Calculated properties

- hydroxylated monoclinic ZrO2(001) with 7.5 bridging OH per nm² and atomic O adsorbed, coverage of 0.93 nm⁻²: r2SCAN+rVV10 (remark: a bond of the surface opens) shortest O(adsorbate)-Zr(surface) bond length 2.16 angstrom, minimum O_ads–O_surf bond length 1.46 angstrom